Pd at the coincidence interface of Ir(111) with Ti-terminated TiN(111) (one solute atom per 1.02 nm², matched at 16:13 surface cells, rotated by 13.9°, TiN strained by 0.8% and 0.8%) was studied in RPBE (remark: the same calculation in r2SCAN missed its lab check; an idealized interface, with no sites tried inside the TiN; the conductor would break within itself first), where its Rice-Wang embrittlement energy per solute atom, signed negative for embrittlers and positive for cohesion enhancers, solute ending up on the Ir fracture surface equals -0.32 eV.
Within r2SCAN meta-GGA, Mo at the coincidence interface of Ir(111) with Si-terminated 3C-SiC(111) (one solute atom per 0.77 nm², matched at 4:3 surface cells, rotated by 30°, SiC strained by 1.9% and 1.9%) (remark: this method missed its lab check; an idealized interface, with no sites tried inside the SiC; the conductor would break within itself first) is found to have a Rice-Wang embrittlement energy per solute atom, signed negative for embrittlers and positive for cohesion enhancers, solute ending up on the Ir fracture surface of -0.30 eV and a change in ideal work of separation per area, solute remaining on the Ir surface of -0.06 J/m2.
Si-terminated CoSi2(111)/Ta-terminated TaN(0001) (WC type) coincidence interface with Mn on the Co site (solute coverage 1 atom per 0.86 nm², 7:12 coincidence cell, 10.9° rotation, TaN strained -2.2% and -2.2%) was studied in r2SCAN meta-GGA (remark: this method missed its lab check; an idealized interface, with no sites tried inside the TaN; the conductor would break within itself first), where its Rice-Wang ΔW_sep per solute, solute retained on the cleaved TaN surface (< 0 embrittling) equals 0.89 eV and its change in Griffith work of interfacial separation due to the solute, per unit area, solute on the TaN free surface after cleavage equals 0.17 J/m2.
Mo at the Cu/TaN coincidence phase boundary, (111) plane of Cu against the N-terminated (0001) plane of WC-type TaN (solute coverage 1 atom per 0.66 nm², 4:3 coincidence cell, 30° rotation, TaN strained -0.6% and -0.6%) was studied in DFT (PBEsol) (remark: the same calculation in r2SCAN missed its lab check; an idealized interface, with no sites tried inside the TaN; the two sides sheared, so it depends on the coverage; the fracture surfaces are metastable), where its Rice-Wang ΔW_sep per solute, solute retained on the cleaved TaN surface (< 0 embrittling) equals -0.75 eV.
Within r2SCAN meta-GGA, C at a Σ = 11 (332)[1-10] symmetric tilt GB in body-centred cubic W (one solute per 0.94 nm² of boundary area) (remark: only its sign was checked against measurements) is found to have a solute-induced change in the work of separation per solute atom in the Rice-Wang model, lowest-energy site on either fracture surface (negative = embrittling) of 0.69 eV and a Δ(2γ_int), solute at its most stable site on either fracture surface of 0.12 J/m2.
Within RPBE, F solute at the (10-13)[1-210] symmetrical tilt grain boundary in hcp Ru (one solute per 0.67 nm² of boundary area) (remark: only its sign in r2SCAN was checked against measurements) is found to have a solute-induced change in the work of separation per solute atom in the Rice-Wang model, lowest-energy site on either fracture surface (negative = embrittling) of -3.99 eV.
Within r2SCAN meta-GGA, Be at the Σ5 (310)[001] symmetric tilt grain boundary in bcc Mo (one solute atom per 0.78 nm²) (remark: only its sign was checked against measurements) is found to have an effect of solute on work of separation, per solute atom, Rice-Wang (positive = cohesion-enhancing, negative = embrittling), without solute rearrangement to other surface sites of 0.01 eV and a Δ(2γ_int), solute left at its as-cleaved site of 0.00 J/m2.
Within RPBE, substitutional W on the Ni sublattice at the NiAl(110)/bcc Ta(110) coincidence interface (one solute per 0.70 nm² of interface, lattice-matched at 2:3 surface cells with a 0° twist, mismatch strain of 0.1% and 0.1% taken up by Ta) (remark: the same calculation in r2SCAN missed its lab check; an idealized interface, with no sites tried inside the Ta; the conductor would break within itself first) is found to have a Rice-Wang embrittlement energy per solute atom, signed negative for embrittlers and positive for cohesion enhancers, solute ending up on the Ta fracture surface of 1.20 eV.